DFT results

orthorhombic NaKS (space group Pnma), p-type carriers by r2SCAN with spin–orbit coupling -> thermopower at 600 K for a doping level of 1e+18 cm⁻³ 774 uV/K, thermopower at 600 K for a doping level of 1e+19 cm⁻³ 576 uV/K, thermopower at 600 K for a doping level of 1e+20 cm⁻³ 380 uV/K, thermopower at 600 K for a doping level of 1e+21 cm⁻³ 195 uV/K
orthorhombic K₂P₃ (space group Fmmm), p-type carriers by r2SCAN with spin–orbit coupling (remark: The undoped crystal's own electrons and holes change the coefficient by 10 μV/K or more up to 10¹⁸ per cm³ at 900 K, and the second set's often at heavier doping and lower temperature too. Those values hang on the gap, and on giving electrons and holes the same relaxation time. r2SCAN usually makes a gap too narrow. HSE06 gives these bands a gap of 1.28 eV) -> thermopower at 600 K for a doping level of 1e+18 cm⁻³ 574 uV/K, thermopower at 600 K for a doping level of 1e+19 cm⁻³ 377 uV/K, thermopower at 600 K for a doping level of 1e+20 cm⁻³ 192 uV/K, thermopower at 600 K for a doping level of 1e+21 cm⁻³ 56 uV/K
monoclinic SnGe₃S₄ (space group Pm), n-type conduction by r2SCAN with spin–orbit coupling (remark: The undoped crystal's own electrons and holes change the coefficient by 10 μV/K or more up to 10¹⁸ per cm³ at 900 K, and the second set's often at heavier doping and lower temperature too. Those values hang on the gap, and on giving electrons and holes the same relaxation time. r2SCAN usually makes a gap too narrow. HSE06 gives these bands a gap of 1.45 eV) -> thermopower at 600 K for a doping level of 1e+18 cm⁻³ -628 uV/K, thermopower at 600 K for a doping level of 1e+19 cm⁻³ -430 uV/K, thermopower at 600 K for a doping level of 1e+20 cm⁻³ -239 uV/K, thermopower at 600 K for a doping level of 1e+21 cm⁻³ -88 uV/K
tetragonal CrTa₂B₂ (space group P4/mbm), n-type conduction by r2SCAN with spin–orbit coupling (remark: The undoped crystal's own electrons and holes change the coefficient by 10 μV/K or more up to 10²¹ per cm³ at 300 K, up to 10²¹ at 600 K and up to 10²¹ at 900 K, and the second set's often at heavier doping and lower temperature too. Those values, of which some even have their sign reversed, hang on the overlap, and on giving electrons and holes the same relaxation time. r2SCAN can close a real gap) -> thermopower at 600 K for a doping level of 1e+18 cm⁻³ 5 uV/K, thermopower at 600 K for a doping level of 1e+19 cm⁻³ 5 uV/K, thermopower at 600 K for a doping level of 1e+20 cm⁻³ 4 uV/K, thermopower at 600 K for a doping level of 1e+21 cm⁻³ -12 uV/K
PtAlTaO6 (space group P42nm), holes by r2SCAN with spin–orbit coupling -> thermopower at 600 K for a doping level of 1e+18 cm⁻³ 803 uV/K, thermopower at 600 K for a doping level of 1e+19 cm⁻³ 604 uV/K, thermopower at 600 K for a doping level of 1e+20 cm⁻³ 406 uV/K, thermopower at 600 K for a doping level of 1e+21 cm⁻³ 206 uV/K
C40 CrSi₂ (space group P6₂22), p-type carriers by HSE06 with spin–orbit coupling -> thermopower at 600 K for a doping level of 1e+18 cm⁻³ 723 uV/K, thermopower at 600 K for a doping level of 1e+19 cm⁻³ 524 uV/K, thermopower at 600 K for a doping level of 1e+20 cm⁻³ 329 uV/K, thermopower at 600 K for a doping level of 1e+21 cm⁻³ 153 uV/K
tetragonal SnHgAg₂S₄ (space group I4̄2m), p-type carriers by r2SCAN with spin–orbit coupling (remark: The undoped crystal's own electrons and holes change the coefficient by 10 μV/K or more up to 10¹⁹ per cm³ at 600 K and up to 10²⁰ at 900 K, and the second set's often at heavier doping and lower temperature too. Those values, of which some even have their sign reversed, hang on the gap, and on giving electrons and holes the same relaxation time. r2SCAN usually makes a gap too narrow. HSE06 gives these bands a gap of 0.96 eV) -> thermopower at 600 K for a doping level of 1e+18 cm⁻³ -92 uV/K, thermopower at 600 K for a doping level of 1e+19 cm⁻³ 399 uV/K, thermopower at 600 K for a doping level of 1e+20 cm⁻³ 283 uV/K, thermopower at 600 K for a doping level of 1e+21 cm⁻³ 133 uV/K
CaGa2As2 (space group P63/mmc), holes by HSE06 with spin–orbit coupling -> thermopower at 600 K for a doping level of 1e+18 cm⁻³ 355 uV/K, thermopower at 600 K for a doping level of 1e+19 cm⁻³ 189 uV/K, thermopower at 600 K for a doping level of 1e+20 cm⁻³ 66 uV/K
Ge5Si11 (space group P1), holes by r2SCAN with spin–orbit coupling (remark: The undoped crystal's own electrons and holes change the coefficient by 10 μV/K or more up to 10¹⁹ per cm³ at 900 K, and the second set's often at heavier doping and lower temperature too. Those values hang on the gap, and on giving electrons and holes the same relaxation time. r2SCAN usually makes a gap too narrow. HSE06 gives these bands a gap of 1.03 eV) -> thermopower at 600 K for a doping level of 1e+18 cm⁻³ 571 uV/K, thermopower at 600 K for a doping level of 1e+19 cm⁻³ 384 uV/K, thermopower at 600 K for a doping level of 1e+20 cm⁻³ 201 uV/K, thermopower at 600 K for a doping level of 1e+21 cm⁻³ 55 uV/K
tetragonal CuLaOTe (space group P4/nmm), n-type conduction by HSE06 with spin–orbit coupling -> thermopower at 600 K for a doping level of 1e+18 cm⁻³ -588 uV/K, thermopower at 600 K for a doping level of 1e+19 cm⁻³ -396 uV/K, thermopower at 600 K for a doping level of 1e+20 cm⁻³ -242 uV/K, thermopower at 600 K for a doping level of 1e+21 cm⁻³ -126 uV/K
AuS (space group C2/m), electrons by HSE06 with spin–orbit coupling -> thermopower at 600 K for a doping level of 1e+18 cm⁻³ -574 uV/K, thermopower at 600 K for a doping level of 1e+19 cm⁻³ -376 uV/K, thermopower at 600 K for a doping level of 1e+20 cm⁻³ -186 uV/K, thermopower at 600 K for a doping level of 1e+21 cm⁻³ -53 uV/K
orthorhombic HfCaO₃ (space group Pnma), p-type carriers by r2SCAN with spin–orbit coupling -> thermopower at 600 K for a doping level of 1e+18 cm⁻³ 752 uV/K, thermopower at 600 K for a doping level of 1e+19 cm⁻³ 554 uV/K, thermopower at 600 K for a doping level of 1e+20 cm⁻³ 359 uV/K, thermopower at 600 K for a doping level of 1e+21 cm⁻³ 184 uV/K
chalcopyrite InCuS₂, n-type conduction by r2SCAN with spin–orbit coupling (remark: The undoped crystal's own electrons and holes change the coefficient by 10 μV/K or more up to 10¹⁸ per cm³ at 600 K and up to 10¹⁹ at 900 K, and the second set's often at heavier doping and lower temperature too. Those values hang on the gap, and on giving electrons and holes the same relaxation time. r2SCAN usually makes a gap too narrow. HSE06 gives these bands a gap of 1.19 eV) -> thermopower at 600 K for a doping level of 1e+18 cm⁻³ -231 uV/K, thermopower at 600 K for a doping level of 1e+19 cm⁻³ -129 uV/K, thermopower at 600 K for a doping level of 1e+20 cm⁻³ -50 uV/K
KLuS2 (space group R-3m), electrons by r2SCAN with spin–orbit coupling -> thermopower at 600 K for a doping level of 1e+18 cm⁻³ -626 uV/K, thermopower at 600 K for a doping level of 1e+19 cm⁻³ -428 uV/K, thermopower at 600 K for a doping level of 1e+20 cm⁻³ -236 uV/K, thermopower at 600 K for a doping level of 1e+21 cm⁻³ -83 uV/K
tetragonal Au₂BaF₈ (space group I4̄), n-type conduction by r2SCAN with spin–orbit coupling (remark: The electrons are so heavy that they may hop rather than move in bands, which the calculation assumes) -> thermopower at 600 K for a doping level of 1e+18 cm⁻³ -809 uV/K, thermopower at 600 K for a doping level of 1e+19 cm⁻³ -610 uV/K, thermopower at 600 K for a doping level of 1e+20 cm⁻³ -412 uV/K, thermopower at 600 K for a doping level of 1e+21 cm⁻³ -213 uV/K
InB3O6 (space group C2), electrons by HSE06 with spin–orbit coupling -> thermopower at 600 K for a doping level of 1e+18 cm⁻³ -520 uV/K, thermopower at 600 K for a doping level of 1e+19 cm⁻³ -324 uV/K, thermopower at 600 K for a doping level of 1e+20 cm⁻³ -145 uV/K
AlPO4 (space group P21), holes by HSE06 with spin–orbit coupling -> thermopower at 600 K for a doping level of 1e+18 cm⁻³ 784 uV/K, thermopower at 600 K for a doping level of 1e+19 cm⁻³ 585 uV/K, thermopower at 600 K for a doping level of 1e+20 cm⁻³ 387 uV/K, thermopower at 600 K for a doping level of 1e+21 cm⁻³ 194 uV/K
rhombohedral TbH₂Br (space group R3̄m), p-type carriers by r2SCAN with spin–orbit coupling -> thermopower at 600 K for a doping level of 1e+18 cm⁻³ 483 uV/K, thermopower at 600 K for a doping level of 1e+19 cm⁻³ 286 uV/K, thermopower at 600 K for a doping level of 1e+20 cm⁻³ 97 uV/K
K3AlO3 (space group C2/m), holes by HSE06 with spin–orbit coupling (remark: The holes are so heavy that they may hop rather than move in bands, which the calculation assumes) -> thermopower at 600 K for a doping level of 1e+18 cm⁻³ 843 uV/K, thermopower at 600 K for a doping level of 1e+19 cm⁻³ 644 uV/K, thermopower at 600 K for a doping level of 1e+20 cm⁻³ 446 uV/K, thermopower at 600 K for a doping level of 1e+21 cm⁻³ 248 uV/K
monoclinic ZnHg₂Se₃ (space group Cc), n-type conduction by HSE06 with spin–orbit coupling -> thermopower at 600 K for a doping level of 1e+18 cm⁻³ -220 uV/K, thermopower at 600 K for a doping level of 1e+19 cm⁻³ -86 uV/K
tetragonal TiZr₃O₈ (space group I4̄2m), p-type carriers by HSE06 with spin–orbit coupling -> thermopower at 600 K for a doping level of 1e+18 cm⁻³ 804 uV/K, thermopower at 600 K for a doping level of 1e+19 cm⁻³ 605 uV/K, thermopower at 600 K for a doping level of 1e+20 cm⁻³ 408 uV/K, thermopower at 600 K for a doping level of 1e+21 cm⁻³ 222 uV/K
wurtzite CuI, p-type carriers by r2SCAN with spin–orbit coupling -> thermopower at 600 K for a doping level of 1e+18 cm⁻³ 603 uV/K, thermopower at 600 K for a doping level of 1e+19 cm⁻³ 406 uV/K, thermopower at 600 K for a doping level of 1e+20 cm⁻³ 221 uV/K, thermopower at 600 K for a doping level of 1e+21 cm⁻³ 81 uV/K
orthorhombic Cs₂P₃ (space group Fmmm), n-type conduction by HSE06 with spin–orbit coupling -> thermopower at 600 K for a doping level of 1e+18 cm⁻³ -642 uV/K, thermopower at 600 K for a doping level of 1e+19 cm⁻³ -445 uV/K, thermopower at 600 K for a doping level of 1e+20 cm⁻³ -254 uV/K, thermopower at 600 K for a doping level of 1e+21 cm⁻³ -88 uV/K
La2Bi4O9 (space group C2), holes by HSE06 with spin–orbit coupling -> thermopower at 600 K for a doping level of 1e+18 cm⁻³ 691 uV/K, thermopower at 600 K for a doping level of 1e+19 cm⁻³ 492 uV/K, thermopower at 600 K for a doping level of 1e+20 cm⁻³ 293 uV/K, thermopower at 600 K for a doping level of 1e+21 cm⁻³ 91 uV/K